Heusler FeCo2Ge, (110) biaxial strain, ε = -1% / LDA / Fermi-surface average of vF: 1.825 10⁵ m/s / DOS spin polarization near EF: -70.84 % / maximum atom-resolved spin moment: 2.632 μ_B